formula; system; functional; remark; valence band maximum relative to the vacuum above (at Γ) [eV]; share of the valence band maximum on layer 1 from the bottom [%]; share of the valence band maximum on layer 2 from the bottom [%]; conduction band minimum relative to the vacuum above (at K) [eV]; share of the conduction band minimum on layer 1 from the bottom [%]; share of the conduction band minimum on layer 2 from the bottom [%]
bilayer of MoSiGeN4 (N-Ge-N-Mo-N-Si-N from the bottom) on MoSiGeN4 (N-Si-N-Mo-N-Ge-N from the bottom) in AbBcBbA BaAcAaB stacking; anion positions in capital letters, lowest atomic plane first; HSE06 on r2SCAN+rVV10 geometries; not checked against measurements; -5.536; 50; 50; -3.764; 50; 50